Simulation summary

With GGA-PBEsol, we obtain for trinickel boride (100) (I-4) (8.3 Å thick film) a surface energy of 2.63 J/m^2.
With HISS, we obtain for Pd5Zn6 (010) (C2/m) (12.8 Å thick film) (remark: doubtful: it includes the strain energy of another functional's geometry) a surface energy of 1.13 J/m^2.
With SCAN, we obtain for the (001) surface of CaBi2O4 (C2/m) (18.3 Å film) (remark: doubtful: it includes the strain energy of another functional's geometry) a surface energy of 0.28 J/m^2.
Calculations on PrCu2Sn2 (100) (P4/nmm) (4.4 Å thick film) with GGA-PBEsol yield a surface energy of 1.00 J/m^2.
With HSE, we obtain for Sc5HfN6 (010) (C2/m) (14.2 Å thick film) (remark: doubtful: it includes the strain energy of another functional's geometry) a surface energy of 2.89 J/m^2.
With GGA-PBEsol, we obtain for the (100) surface of TaNb4Ge3 (I4/mcm) (10.1 Å film) a surface energy of 2.65 J/m^2.
With HSE, we obtain for HfZr2TiN4 (110) (P4mm) (4.5 Å thick film) (remark: doubtful: it includes the strain energy of another functional's geometry) a surface energy of 1.52 J/m^2.
Calculations on MgYRh (010) (Pnma) (8.1 Å thick film) with SevenNet-0 (machine-learned potential) yield a surface energy of 1.00 J/m^2.
Calculations on Mg2Rh6C (111) (Fm-3m) (13.6 Å thick film) with r²SCAN yield a surface energy of 1.99 J/m^2.
Calculations on Zr4C3P (11-20) (R-3m) (6.7 Å thick film) with MACE-MPA-0 (machine-learned potential) yield a surface energy of 2.41 J/m^2.
With HSE, we obtain for TiCu8 (100) (I4/mmm) (7.7 Å thick film) (remark: doubtful: it includes the strain energy of another functional's geometry) a surface energy of 1.47 J/m^2.
With r²SCAN, we obtain for RuPt3 (110) (P4/mmm) (3.9 Å thick film) a surface energy of 2.29 J/m^2.
With r²SCAN, we obtain for the (010) surface of Ca2CuGe2 (C2/m) (6.5 Å film) a surface energy of 1.18 J/m^2.
Calculations on NaLi2Sb (110) (Fm-3m) (16.7 Å thick film) with r2SCAN+rVV10 (remark: doubtful: it includes the strain energy of another functional's geometry) yield a surface energy of 0.64 J/m^2.
Calculations on In4PAs2Sb (100) (I-42m) (12.3 Å thick film) with r²SCAN yield a surface energy of 0.95 J/m^2.
With HSE, we obtain for Ag4Al3 (010) (Cm) (4.4 Å thick film) (remark: doubtful: it includes the strain energy of another functional's geometry) a surface energy of 0.97 J/m^2.
With r²SCAN, we obtain for SrYGa4 (100) (I-4m2) (4.2 Å thick film) a surface energy of 1.04 J/m^2.
With PBEsol+D3(BJ), we obtain for Ga6PAs5 (100) (C2) (11.9 Å thick film) (remark: doubtful: it includes the strain energy of another functional's geometry) a surface energy of 0.97 J/m^2.
Calculations on the (0001) surface of hcp Co (P63/mmc) (17.9 Å film) with r²SCAN yield a surface energy of 2.24 J/m^2. As measured, Co (β (HCP), P63/mmc) has a mean surface energy of 2.1 J/m².
Calculations on Y4BiTe3 (100) (I4/mmm) (12.2 Å thick film) with r²SCAN yield a surface energy of 0.39 J/m^2.
With HSE, we obtain for Cs2In2As2O (110) (C2/m) (12.1 Å thick film) a surface energy of 0.38 J/m^2.
Calculations on the (010) surface of Zr2CoNi (P21/m) (6.0 Å film) with GGA-PBEsol yield a surface energy of 2.14 J/m^2.
Calculations on In3NAsSb (010) (Cm) (4.1 Å thick film) with PET-OMat-S (machine-learned potential) yield a surface energy of 0.29 J/m^2.
Calculations on the (100) surface of RhCo2Pt (I-4m2) (5.5 Å film) with HSE (remark: doubtful: it includes the strain energy of another functional's geometry) yield a surface energy of 1.84 J/m^2.